Computed values

- a shorted capacitor of wurtzite Al0.86Sc0.14N (0001) between Pt(111) electrodes, 8 cation planes thick, ordered alloy with zigzag chains of the rarer cation, fcc Pt strained to fit the film, abrupt single-domain model, at the interface that the polarization points away from: r2SCAN+rVV10 (remark: not checked against measurements) surface density of contacts between the film's N and the electrode's Pt 11.5 per nm², shortest distance from a film nitrogen atom to an electrode platinum atom 2.07 Å, interatomic distance averaged over N(film)···Pt(electrode) contacts 2.13 Å, surface density of contacts between the film's Sc and the electrode's Pt 6.6 per nm², shortest distance from a film scandium atom to an electrode platinum atom 2.70 Å, interatomic distance averaged over Sc(film)···Pt(electrode) contacts 3.28 Å